Ru–Lu pair (neutral atoms, isolated), lowest electronic state obtained, classical binary collision, repulsive part of the potential only, energy in the centre-of-mass frame by scalar-relativistic LDA (remark: not checked against measurements) → σm at 100 eV 4.52 Å², σm at 300 eV 3.10 Å², σm at 1000 eV 1.87 Å², σm at 3000 eV 1.06 Å²